Computed values

1. Sr6In2N [P-1, no. 2]: DFT-r2SCAN maximum atomic magnetic moment μ_max 0.20 Bohr magnetons, magnetic polarization J 0.00 T, magnitude of the spin polarization at the Fermi level 0.00 %, energy of the lowest non-ferromagnetic order relative to the ferromagnetic state -30 meV per magnetic atom